Simulation summary

- amorphous In-Ga-Zn-O (In:Ga:Zn = 3:2:1), In atom (bonded to 6 O; 2.06 Å from the defect) at an O vacancy (charge +2; the missing O was bonded to 3 In and 1 Ga; nearest metals In at 2.1 Å, In at 2.5 Å, In at 2.5 Å, Ga at 2.8 Å and Ga at 3.7 Å): LAK on r2SCAN geometries (remark: such values missed their lab check, which had only other elements; a learned potential made the glass) quadrupole coupling C_Q of ¹¹⁵In -237 MHz